DFT results

At the r2SCAN+rVV10 level, CsNaSnBr6 in P312 shows an ab-plane effective electron mass of 1.6 m₀ and an electron effective mass me* along the c direction of 1.1 m₀.
According to r2SCAN+rVV10, orthorhombic HfSnTe4 in Cmc2_1 has an electron effective mass along a of 0.31 m₀, an electron effective mass me* along the c direction of 0.55 m₀ and a me* along b of 0.61 m₀.
According to r2SCAN+rVV10, monoclinic SbH2Cl6 in C2/c has an electron m* at 2° relative to the c axis of 15 m₀ and a me* along b of 17 m₀.
According to r2SCAN+U, tetragonal BaGdCuFeO5 in P4mm has an ab-plane effective electron mass of 0.66 m₀.
According to DFT-r2SCAN, orthorhombic NaHgPO4 in Cmcm has an electron effective mass me* along the c direction of 0.20 m₀, a me* along b of 0.56 m₀ and an electron effective mass along a of 0.77 m₀.
At the r2SCAN+rVV10 level, tetragonal CsRb2CuO2 in I4/mmm shows an ab-plane effective electron mass of 0.61 m₀ and an electron effective mass me* along the c direction of 0.36 m₀.
According to r2SCAN+rVV10, Fr2ScBr5 in P4/mmm has an ab-plane effective electron mass of 15 m₀ and an electron effective mass me* along the c direction of 1.3 m₀.
At the DFT-r2SCAN level, monoclinic Ca3Th2ZrN6 in C2/m shows an electron effective mass me* along the c direction of 0.30 m₀, a me* along b of 0.32 m₀ and an effective mass of electrons normal to the (100) plane of 2.0 m₀.
According to DFT-r2SCAN, monoclinic CsTlHg2F8 in P2/m has an electron effective mass m* along a direction tilted 9° from the reciprocal axis a* of 0.61 m₀, a me* along b of 0.83 m₀ and an electron m* at 9° relative to the c axis of 1.1 m₀.
At the DFT-r2SCAN level, SrGaH5 in Pnma shows a me* along b of 0.50 m₀, an electron effective mass me* along the c direction of 0.56 m₀ and an electron effective mass along a of 3.7 m₀.
At the r2SCAN+rVV10 level, triclinic RbAlBr6 in P1 shows an electron m* at 25° relative to [10−1] of 0.53 m₀.
At the r2SCAN+U level, triclinic V2OF5 in P1 shows a me* at 5° from b of 9.0 m₀ and an electron effective mass m* along a direction tilted 6° from the reciprocal axis a* of 24 m₀.
At the DFT-r2SCAN level, rhombohedral Li3Cu3MnO8 in R-3m shows an ab-plane effective electron mass of 0.97 m₀ and an electron effective mass me* along the c direction of 31 m₀.
At the DFT-r2SCAN level, trigonal CsVIO6 in P312 shows an ab-plane effective electron mass of 4.3 m₀.
At the r2SCAN+rVV10 level, RbKHgO in Imm2 shows a me* along b of 0.40 m₀, an electron effective mass along a of 1.6 m₀ and an electron effective mass me* along the c direction of 30 m₀.
At the r2SCAN+rVV10 level, monoclinic MgGa2Br4 in C2/m shows an electron mass 16° off the a-axis of 0.78 m₀, a me* along b of 0.87 m₀ and an electron effective mass at 16° from the normal to the ab plane of 1.8 m₀.
At the r2SCAN+rVV10 level, tetragonal CsNa2VSe4 in I-42m shows an ab-plane effective electron mass of 1.4 m₀ and an electron effective mass me* along the c direction of 0.98 m₀.
According to r2SCAN+U+rVV10, rhombohedral Cs3HgMn2Br9 in R3m has an ab-plane effective electron mass of 0.41 m₀ and an electron effective mass me* along the c direction of 2.3 m₀.
According to r2SCAN+rVV10, triclinic C4H10CaN2O5 in P-1 has an electron m* at 14° relative to [1−1−1] of 2.2 m₀, an electron m* at 19° relative to [101] of 3.7 m₀ and an electron m* at 5° relative to [11−1] of 44 m₀.
According to DFT-r2SCAN, tetragonal Li2BaS2 in I4/mmm has an ab-plane effective electron mass of 0.40 m₀ and an electron effective mass me* along the c direction of 31 m₀.
According to r2SCAN+U+rVV10, triclinic TlCoMnCl6 in P1 has an electron m* at 4° relative to [111] of 0.87 m₀, an electron m* at 15° relative to [1−10] of 5.4 m₀ and an electron m* at 16° relative to [11−1] of 8.2 m₀.
At the r2SCAN+rVV10 level, rhombohedral KScSe2 in R-3m shows an ab-plane effective electron mass of 0.61 m₀ and an electron effective mass me* along the c direction of 1.1 m₀.
At the r2SCAN+rVV10 level, orthorhombic C12H18AgN5O3S in Pmn2_1 shows an electron effective mass along a of 3.3 m₀ and an electron effective mass me* along the c direction of 4.4 m₀.
According to r2SCAN+rVV10, orthorhombic CsRb2InP2 in Ibam has an electron effective mass along a of 0.22 m₀, a me* along b of 0.23 m₀ and an electron effective mass me* along the c direction of 0.24 m₀.
At the r2SCAN+rVV10 level, monoclinic RbPaBr5 in C2/c shows an electron effective mass me* along the c direction of 4.9 m₀.
At the DFT-r2SCAN level, rhombohedral Co2Sn3S3 in R-3 shows an ab-plane effective electron mass of 2.2 m₀ and an electron effective mass me* along the c direction of 1.3 m₀.
According to r2SCAN+rVV10, triclinic NaNpH2Cl8 in P-1 has an electron effective mass at 8° from the normal to the ab plane of 14 m₀, an electron effective mass m* along a direction tilted 10° from the reciprocal axis a* of 19 m₀ and a me* at 8° from b of 33 m₀.
At the DFT-r2SCAN level, monoclinic CaTi(PO4)2 in C2/c shows a me* along b of 1.7 m₀ and an electron effective mass m* along a direction tilted 13° from the reciprocal axis a* of 40 m₀.
At the r2SCAN+rVV10 level, tetragonal Na2SrUTe4 in I-4m2 shows an ab-plane effective electron mass of 3.7 m₀ and an electron effective mass me* along the c direction of 11 m₀.
According to DFT-r2SCAN, tetragonal ordered Sr0.5Ca0.5CrO4 in I-4m2 has an ab-plane effective electron mass of 1.6 m₀ and an electron effective mass me* along the c direction of 1.5 m₀.
At the DFT-r2SCAN level, monoclinic Na6Sn2S7 in C2/c shows an electron mass 15° off the a-axis of 0.37 m₀, a me* along b of 0.39 m₀ and an electron effective mass at 15° from the normal to the ab plane of 0.45 m₀.
According to DFT-r2SCAN, tetragonal Th4CmO10 in I4/mmm has an ab-plane effective electron mass of 3.0 m₀.